DFT results

Within DFT-r2SCAN, a molybdenum substitutional on aluminum in rhombohedral LaAlO₃ is found to have a shortest Mo–O bond length, q = 0 of 2.03 Å, a Mo dopant offset from the lattice site at q = 0 of 0.00 Å, a shortest Mo–O bond length, q = -1 of 2.07 Å and a Mo dopant offset from the lattice site at q = -1 of 0.00 Å.
Mo on Sr's site in cubic SrTiO3 in Pm-3m was studied in DFT-r2SCAN, where its shortest Mo–O bond length, q = +1 equals 2.01 Å and its Mo dopant offset from the lattice site at q = +1 equals 0.89 Å.
Within DFT-HSE06, a molybdenum interstitial defect in ferroelectric LiNbO₃ in #161 (remark: the guest may have taken a host atom's site) is found to have a shortest Mo–O bond length, q = +2 of 2.08 Å.
Within DD-RSH-CAM, Mo on Ti's site in anatase TiO2 in I41/amd is found to have a shortest Mo–O bond length, q = +2 of 1.86 Å, a Mo dopant offset from the lattice site at q = +2 of 0.00 Å, a shortest Mo–O bond length, q = +1 of 1.82 Å and a Mo dopant offset from the lattice site at q = +1 of 0.10 Å.